DFT results

tetragonal PbZr₀.₅Ti₀.₅O₃(001) thin film (space group P4mm) with rhodium (001) top and bottom electrodes shorted together, 16 cation planes thick, ending in (Zr,Ti)O2 below and PbO above, ordered alloy, fcc Rh strained to fit the film, single domain, polarized toward the top interface, at the interface that the polarization points away from by r²SCAN+rVV10 (remark: not checked against measurements; the electrode is strained by up to 6.0%) -> number of contacts per unit area between film O and electrode Rh atoms 12.6 per nm², minimum O(film)–Rh(electrode) interatomic distance d_min 2.06 Å, mean contact distance d(O_film–Rh_electrode) 2.07 Å, number of contacts per unit area between film Zr and electrode Rh atoms 15.7 per nm², minimum Zr(film)–Rh(electrode) interatomic distance d_min 2.70 Å, mean contact distance d(Zr_film–Rh_electrode) 3.23 Å